{"formula": "amorphous InGaZnO4 (cooled at 3 K/ps)", "case": "Zn atom (bonded to 4 O; 3.17 Å from the defect) at an O vacancy (charge +2; the missing O was bonded to 2 Ga and 1 Zn; nearest metals Ga at 1.9 Å, Ga at 2.0 Å, Zn at 2.7 Å, Zn at 2.8 Å and Zn at 3.2 Å)", "xc": "DFT (r2SCAN)", "remark": "such values missed their lab check; a learned potential made the glass", "⁶⁷Zn quadrupole coupling constant (C_Q) [MHz]": -18.1, "η_Q": 0.71}